Simulation summary

hexagonal yttrium sesquioxide in P-3m1, trigonal, Vac(O)⁰ defect (4-fold site), 30-atom host supercell, Y-rich regime by LDA (remark: doubtful: it includes the strain energy of another functional's geometry) -> formation enthalpy 0.55 eV
t-zirconium(IV) oxide, (100) slab, film 3.6 angstroms in thickness by r²SCAN -> IP 6.43 eV